Ag2S2SeSn (100) (#36) (18.3-Å-thick slab) was studied in HSE, where its CBM depth below vacuum equals 4.32 eV.

The (11-20) surface of MgZrO3 (R-3) (8.0 Å film) was studied in HSE, where its CBM depth below vacuum equals 2.31 eV.

Within r2SCAN+rVV10, Cl2LiO4Sb3 (110) (#38) (5.6-Å-thick slab) (remark: doubtful: the cell's symmetry or starting geometry may have kept it from a lower structure) is found to have a CBM depth below vacuum of 2.90 eV.

KLiTe2Zn (100) (#12) (18.0-Å-thick slab) was studied in r²SCAN, where its CBM depth below vacuum equals 2.36 eV.

Within mTASK, a sheet of TeP2O6F2 (P-3) (1 layer) is found to have a CBM depth below vacuum of 1.86 eV.

Al3As3InP (11-20) (#156) (8.1-Å-thick slab) was studied in GGA-PBEsol, where its CBM depth below vacuum equals 3.87 eV.

Within vdW-DF2, AlCu2InSe4 (100) (#121) (8.5-Å-thick slab) is found to have a CBM depth below vacuum of 4.56 eV.

An atomically thin sheet of CdClI was studied in r²SCAN, where its CBM depth below vacuum equals 3.35 eV.

MgPb3S3Se (010) (#8) (10.2-Å-thick slab) was studied in r²SCAN, where its CBM depth below vacuum equals 3.83 eV.

Fr2I5Tl3 (010) (#12) (10.1-Å-thick slab) was studied in r²SCAN, where its CBM depth below vacuum equals 1.63 eV.

Within GGA-PBEsol, HKSn (010) (#11) (6.9-Å-thick slab) is found to have a CBM depth below vacuum of 1.65 eV.

Within GAM, an atomically thin sheet of Bi2MgTe4 (#166) (1 monolayer) is found to have a CBM depth below vacuum of 3.87 eV.

O2V (100) (#87) (10.0-Å-thick slab) was studied in HSE03 (remark: doubtful), where its CBM depth below vacuum equals 6.12 eV.

Within TASK, AlBInP3 (010) (#44) (7.4-Å-thick slab) is found to have a CBM depth below vacuum of 4.63 eV.

PbSe (10-10) (#194) (14.6-Å-thick slab) was studied in optB86b-vdW, where its CBM depth below vacuum equals 4.51 eV. When PbSe (Fm-3m) is measured, the electron affinity is 4.2 eV.

ClF2K (11-20) (#166) (10.8-Å-thick slab) was studied in HSEsol, where its CBM depth below vacuum equals 2.27 eV.

Within LDA, CdMg2Se4Zn (010) (#8) (8.3-Å-thick slab) is found to have a CBM depth below vacuum of 4.05 eV.

Within rev-vdW-DF2, an atomically thin sheet of SSeW (#51) (1 monolayer) is found to have a CBM depth below vacuum of 3.85 eV.

AsFrSe3 (100) (#4) (14.8-Å-thick slab) was studied in GGA-PBEsol, where its CBM depth below vacuum equals 3.04 eV.

CsHS (101) (#87) (12.0-Å-thick slab) was studied in r²SCAN, where its CBM depth below vacuum equals 0.74 eV.

Within HISS, O4WZn (010) (#14) (11.7-Å-thick slab) is found to have a CBM depth below vacuum of 4.54 eV.

CaO4W (100) (#141) (3.7-Å-thick slab) was studied in HISS, where its CBM depth below vacuum equals 2.27 eV.

Within MS-B86bl, a sheet of ZrTeS4 (C2/m) (3 layers) is found to have a CBM depth below vacuum of 4.55 eV.

Ca5MgS6 (010) (#12) (5.9-Å-thick slab) was studied in GGA-PBEsol, where its CBM depth below vacuum equals 2.43 eV.